Calculated properties

LaCu2 (P6/mmm, hexagonal), single-crystalline, (10-11) top surface, in-plane current with I ⟂ [-12-10], specularity parameter p = 0 at all surfaces
functional: r²SCAN + a Boltzmann size-effect model
remark: not checked against measurements; its bulk resistivity comes from a calculation that missed its lab check
295 K resistivity of a square nanowire, 5 nm × 5 nm cross-section: 51.0 μΩ cm
295 K resistivity of a square nanowire, 10 nm × 10 nm cross-section: 35.9 μΩ cm
295 K resistivity of a square nanowire, 20 nm × 20 nm cross-section: 28.5 μΩ cm

D022 Al3Hf, Al3Ti-type (D0_22) monocrystal with (001) top facet, current flow in the plane of that facet and normal to [100], zero surface specularity
functional: r²SCAN + a Boltzmann size-effect model
remark: not checked against measurements; its bulk resistivity comes from a calculation that missed its lab check
295 K resistivity of a square nanowire, 5 nm × 5 nm cross-section: 44.3 μΩ cm
295 K resistivity of a square nanowire, 10 nm × 10 nm cross-section: 26.8 μΩ cm
295 K resistivity of a square nanowire, 20 nm × 20 nm cross-section: 17.7 μΩ cm

Ni2In3 (P-3m1, trigonal), single-crystalline, (0001) top surface, in-plane current with I ⟂ [11-20], specularity parameter p = 0 at all surfaces
functional: r²SCAN + a Boltzmann size-effect model
remark: not checked against measurements; its bulk resistivity comes from a calculation that missed its lab check
295 K resistivity of a square nanowire, 5 nm × 5 nm cross-section: 28.4 μΩ cm
295 K resistivity of a square nanowire, 10 nm × 10 nm cross-section: 17.4 μΩ cm
295 K resistivity of a square nanowire, 20 nm × 20 nm cross-section: 11.8 μΩ cm

D022 VNi3, single-crystalline, (001) top surface, I ∥ [100], specularity parameter p = 0 at all surfaces
functional: r²SCAN + a Boltzmann size-effect model
remark: not checked against measurements; its bulk resistivity comes from a calculation that missed its lab check
295 K resistivity of a square nanowire, 5 nm × 5 nm cross-section: 33.6 μΩ cm
295 K resistivity of a square nanowire, 10 nm × 10 nm cross-section: 24.2 μΩ cm
295 K resistivity of a square nanowire, 20 nm × 20 nm cross-section: 19.0 μΩ cm

L12 VRh3, grain-boundary-free, perfectly rough surfaces (p = 0), orientationally averaged
functional: r²SCAN + a Boltzmann size-effect model
remark: not checked against measurements; its bulk resistivity comes from a calculation that missed its lab check
295 K resistivity of a square nanowire, 5 nm × 5 nm cross-section: 28.6 μΩ cm
295 K resistivity of a square nanowire, 10 nm × 10 nm cross-section: 19.5 μΩ cm
295 K resistivity of a square nanowire, 20 nm × 20 nm cross-section: 14.8 μΩ cm
295 K resistivity of a square nanowire, 50 nm × 50 nm cross-section: 12.0 μΩ cm

L12 PtCu3, single-crystalline, (111) top surface, in-plane current with I ⟂ [10-1], specularity parameter p = 0 at all surfaces
functional: r²SCAN + a Boltzmann size-effect model
remark: not checked against measurements; its bulk resistivity comes from a calculation that missed its lab check
295 K resistivity of a square nanowire, 5 nm × 5 nm cross-section: 21.5 μΩ cm
295 K resistivity of a square nanowire, 10 nm × 10 nm cross-section: 12.5 μΩ cm
295 K resistivity of a square nanowire, 20 nm × 20 nm cross-section: 7.80 μΩ cm

LiNi2Si (Fm-3m, cubic), single-crystalline, (111) top surface, in-plane current with I ⟂ [10-1], specularity parameter p = 0 at all surfaces
functional: r²SCAN + a Boltzmann size-effect model
remark: not checked against measurements; its bulk resistivity comes from a calculation that missed its lab check
295 K resistivity of a square nanowire, 5 nm × 5 nm cross-section: 19.3 μΩ cm
295 K resistivity of a square nanowire, 10 nm × 10 nm cross-section: 13.0 μΩ cm
295 K resistivity of a square nanowire, 20 nm × 20 nm cross-section: 9.69 μΩ cm

Li2IrIn (F-43m, cubic), single-crystalline, (110) top surface, in-plane current with I ⟂ [1-10], specularity parameter p = 0 at all surfaces
functional: r²SCAN + a Boltzmann size-effect model
remark: not checked against measurements; its bulk resistivity comes from a calculation that missed its lab check
295 K resistivity of a square nanowire, 5 nm × 5 nm cross-section: 34.8 μΩ cm
295 K resistivity of a square nanowire, 10 nm × 10 nm cross-section: 21.2 μΩ cm
295 K resistivity of a square nanowire, 20 nm × 20 nm cross-section: 14.2 μΩ cm

rock-salt LuS (Fm-3m), (111) top surface, current along [10-1], single crystal with fully diffuse surfaces
functional: r²SCAN + a Boltzmann size-effect model
remark: not checked against measurements; its bulk resistivity comes from a calculation that missed its lab check; the phonons aren't converged
295 K resistivity of a square nanowire, 5 nm × 5 nm cross-section: 45.1 μΩ cm
295 K resistivity of a square nanowire, 10 nm × 10 nm cross-section: 35.1 μΩ cm
295 K resistivity of a square nanowire, 20 nm × 20 nm cross-section: 30.4 μΩ cm

C15 Al2Ca (Fd-3m, cubic), grain-boundary-free, perfectly rough surfaces (p = 0), orientationally averaged
functional: PBEsol + a Boltzmann size-effect model
remark: not checked against measurements; its bulk resistivity comes from a calculation that missed its lab check
295 K resistivity of a square nanowire, 5 nm × 5 nm cross-section: 32.2 μΩ cm
295 K resistivity of a square nanowire, 10 nm × 10 nm cross-section: 21.0 μΩ cm
295 K resistivity of a square nanowire, 20 nm × 20 nm cross-section: 15.3 μΩ cm
295 K resistivity of a square nanowire, 50 nm × 50 nm cross-section: 12.1 μΩ cm

YNi4Si (Cmmm), (111) top surface, current along [1-10], single crystal with fully diffuse surfaces, with the a axis shorter than b
functional: r²SCAN + a Boltzmann size-effect model
remark: not checked against measurements; its bulk resistivity comes from a calculation that missed its lab check
295 K resistivity of a square nanowire, 5 nm × 5 nm cross-section: 31.1 μΩ cm
295 K resistivity of a square nanowire, 10 nm × 10 nm cross-section: 22.4 μΩ cm
295 K resistivity of a square nanowire, 20 nm × 20 nm cross-section: 18.0 μΩ cm

Re3N (P-6m2, hexagonal), single-crystalline, (10-11) top surface, in-plane current with I ⟂ [-12-10], specularity parameter p = 0 at all surfaces
functional: r²SCAN + a Boltzmann size-effect model
remark: not checked against measurements; its bulk resistivity comes from a calculation that missed its lab check
295 K resistivity of a square nanowire, 5 nm × 5 nm cross-section: 21.2 μΩ cm
295 K resistivity of a square nanowire, 10 nm × 10 nm cross-section: 16.2 μΩ cm
295 K resistivity of a square nanowire, 20 nm × 20 nm cross-section: 13.7 μΩ cm